Simulation summary

formula  space group  functional  volume per atom [Å^3/atom]
MgRuGa  Pmmm, no. 47  HISS  17.7